{"formula": "Nb2C (niobium hemicarbide)", "sg": "P-3m1, no. 164", "case": "Mn at the Nb position, 1/18 substitution", "xc": "r²SCAN", "electronic density of states near the Fermi level (within about 0.4 eV) [states/eV per atom]": 0.413, "DOS spin polarization near EF [%]": 1.31, "maximum atom-resolved spin moment [μB]": 3.076}
{"formula": "Cu6As2PS7", "sg": "P1, no. 1", "case": "dopants close together", "xc": "GGA-PBEsol", "electronic density of states near the Fermi level (within about 0.4 eV) [states/eV per atom]": 0.309}
{"formula": "Sc4RhPdGa2", "sg": "R-3m, no. 166", "case": "W at the Sc position (next to 4 Ga, 3 Pd and 1 Rh), 1/16 substitution", "xc": "r²SCAN+SOC", "electronic density of states near the Fermi level (within about 0.4 eV) [states/eV per atom]": 0.561}
{"formula": "Y2PdGa", "sg": "P4/mmm, no. 123", "xc": "HSE", "electronic density of states near the Fermi level (within about 0.4 eV) [states/eV per atom]": 0.458}
{"formula": "PtNiCu2", "sg": "I-4m2, no. 119", "xc": "GGA-PBEsol", "remark": "doubtful: the average over energy may be far from the value at the Fermi level itself, and can even change the other way", "electronic density of states near the Fermi level (within about 0.4 eV) [states/eV per atom]": 1.186}
{"formula": "MgLa2YO", "sg": "P4/mmm", "xc": "GGA-PBEsol", "electronic density of states near the Fermi level (within about 0.4 eV) [states/eV per atom]": 0.825}
{"formula": "TaNbC2", "sg": "P-3m1, no. 164", "case": "B at the C position (next to 4 Nb and 1 Ta), 1/16 substitution", "xc": "GGA-PBEsol", "remark": "doubtful", "electronic density of states near the Fermi level (within about 0.4 eV) [states/eV per atom]": 0.376}
{"formula": "Hf3Ta2NbN6", "sg": "P3m1, no. 156", "xc": "GGA-PBEsol", "electronic density of states near the Fermi level (within about 0.4 eV) [states/eV per atom]": 0.288}
{"formula": "Y2PdGe2", "sg": "P4/mbm", "case": "neutral Pd-on-Y antisite, 30-atom cell", "xc": "HSEsol", "electronic density of states near the Fermi level (within about 0.4 eV) [states/eV per atom]": 0.432}
{"formula": "Pd3S8", "sg": "R-3, no. 148", "case": "P at the S position (4-fold site), 1/24 substitution", "xc": "LDA", "electronic density of states near the Fermi level (within about 0.4 eV) [states/eV per atom]": 0.482}
{"formula": "VWIr2", "sg": "Imma, no. 74", "xc": "BEEF-vdW", "electronic density of states near the Fermi level (within about 0.4 eV) [states/eV per atom]": 0.746}
{"formula": "NiCo2Se4", "sg": "I41/amd, no. 141", "case": "S at the Se position, 1/16 substitution", "xc": "r²SCAN", "electronic density of states near the Fermi level (within about 0.4 eV) [states/eV per atom]": 0.524}
{"formula": "Pt5Au", "sg": "P4/mmm, no. 123", "case": "Ni at the Pt position (site 3 of 3), 20% Ni substitution", "xc": "LDA", "electronic density of states near the Fermi level (within about 0.4 eV) [states/eV per atom]": 1.378, "DOS spin polarization near EF [%]": -12.60, "maximum atom-resolved spin moment [μB]": 0.569}
{"formula": "LaAuIn5", "sg": "P4/mmm", "case": "neutral In-on-La antisite, 28-atom cell", "xc": "r²SCAN", "electronic density of states near the Fermi level (within about 0.4 eV) [states/eV per atom]": 0.425}
{"formula": "Pd5Au2Zn2", "sg": "C2/m, no. 12", "case": "neutral vacant Pd site (next to 3 Au, 6 Pd and 3 Zn), supercell of 36 atoms", "xc": "optPBE-vdW", "electronic density of states near the Fermi level (within about 0.4 eV) [states/eV per atom]": 0.505}
{"formula": "Ru2IrCo", "sg": "P-6m2, no. 187", "xc": "r²SCAN", "electronic density of states near the Fermi level (within about 0.4 eV) [states/eV per atom]": 1.003, "DOS spin polarization near EF [%]": 1.78, "maximum atom-resolved spin moment [μB]": 1.744}